Within G0W0@ωB97X-D3(BJ)//ωB97X-D3(BJ), gaseous IrMeF2 (name: difluoro(methyl)iridium) (remark: not checked against measurements) is found to have a negative of the energy of occupied level 19 relative to vacuum, counted from the highest, degenerate levels grouped of 17.7 eV, a negative of the energy of occupied level 20 relative to vacuum, counted from the highest, degenerate levels grouped of 23.2 eV, a negative of the energy of occupied level 21 relative to vacuum, counted from the highest, degenerate levels grouped of 35.8 eV and a negative of the energy of occupied level 22 relative to vacuum, counted from the highest, degenerate levels grouped of 36.6 eV.
gaseous MoO2Cl(NEtMe) (name: chloro(ethylmethylamido)dioxomolybdenum) was studied in G0W0@ωB97X-D3(BJ)//ωB97X-D3(BJ) (remark: not checked against measurements), where its negative of the energy of occupied level 19 relative to vacuum, counted from the highest, degenerate levels grouped equals 24.4 eV, its negative of the energy of occupied level 20 relative to vacuum, counted from the highest, degenerate levels grouped equals 24.8 eV, its negative of the energy of occupied level 21 relative to vacuum, counted from the highest, degenerate levels grouped equals 27.9 eV and its negative of the energy of occupied level 22 relative to vacuum, counted from the highest, degenerate levels grouped equals 28.5 eV.
Within G0W0@ωB97X-D3(BJ)//ωB97X-D3(BJ), gaseous Mo(tBu)F5 (name: (tert-butyl)pentafluoromolybdenum) (remark: not checked against measurements) is found to have a negative of the energy of occupied level 19 relative to vacuum, counted from the highest, degenerate levels grouped of 35.8 eV and a negative of the energy of occupied level 20 relative to vacuum, counted from the highest, degenerate levels grouped of 36.7 eV.
gaseous RhCp(CO)(NCMe) (name: (acetonitrile)(carbonyl)(cyclopentadienyl)rhodium) was studied in G0W0@ωB97X-D3(BJ)//ωB97X-D3(BJ) (remark: not checked against measurements), where its negative of the energy of occupied level 19 relative to vacuum, counted from the highest, degenerate levels grouped equals 25.4 eV, its negative of the energy of occupied level 20 relative to vacuum, counted from the highest, degenerate levels grouped equals 26.5 eV, its negative of the energy of occupied level 21 relative to vacuum, counted from the highest, degenerate levels grouped equals 29.4 eV and its negative of the energy of occupied level 22 relative to vacuum, counted from the highest, degenerate levels grouped equals 33.2 eV.
gaseous Nb(NEt2)3 (name: tris(diethylamido)niobium) was studied in G0W0@ωB97X-D3(BJ)//ωB97X-D3(BJ) (remark: not checked against measurements), where its negative of the energy of occupied level 19 relative to vacuum, counted from the highest, degenerate levels grouped equals 15.3 eV, its negative of the energy of occupied level 20 relative to vacuum, counted from the highest, degenerate levels grouped equals 15.5 eV, its negative of the energy of occupied level 21 relative to vacuum, counted from the highest, degenerate levels grouped equals 15.8 eV, its negative of the energy of occupied level 22 relative to vacuum, counted from the highest, degenerate levels grouped equals 18.7 eV, its negative of the energy of occupied level 23 relative to vacuum, counted from the highest, degenerate levels grouped equals 19.7 eV and its negative of the energy of occupied level 24 relative to vacuum, counted from the highest, degenerate levels grouped equals 20.4 eV.
Within G0W0@ωB97X-D3(BJ)//ωB97X-D3(BJ), gaseous Rh(iPr-amd)(C2H4) (name: (N,N'-diisopropylacetamidinato)(ethylene)rhodium) (remark: not checked against measurements) is found to have a negative of the energy of occupied level 19 relative to vacuum, counted from the highest, degenerate levels grouped of 15.3 eV, a negative of the energy of occupied level 20 relative to vacuum, counted from the highest, degenerate levels grouped of 16.1 eV, a negative of the energy of occupied level 21 relative to vacuum, counted from the highest, degenerate levels grouped of 16.6 eV, a negative of the energy of occupied level 22 relative to vacuum, counted from the highest, degenerate levels grouped of 17.3 eV, a negative of the energy of occupied level 23 relative to vacuum, counted from the highest, degenerate levels grouped of 18.7 eV and a negative of the energy of occupied level 24 relative to vacuum, counted from the highest, degenerate levels grouped of 18.9 eV.
Within G0W0@ωB97X-D3(BJ)//ωB97X-D3(BJ), gaseous Cu(nacnac)(PF3) (name: (N,N'-dimethyl-2,4-pentanediiminato)(trifluorophosphine)copper) (remark: not checked against measurements) is found to have a negative of the energy of occupied level 19 relative to vacuum, counted from the highest, degenerate levels grouped of 15.7 eV, a negative of the energy of occupied level 20 relative to vacuum, counted from the highest, degenerate levels grouped of 15.9 eV, a negative of the energy of occupied level 21 relative to vacuum, counted from the highest, degenerate levels grouped of 16.1 eV, a negative of the energy of occupied level 22 relative to vacuum, counted from the highest, degenerate levels grouped of 16.3 eV, a negative of the energy of occupied level 23 relative to vacuum, counted from the highest, degenerate levels grouped of 16.9 eV and a negative of the energy of occupied level 24 relative to vacuum, counted from the highest, degenerate levels grouped of 17.5 eV.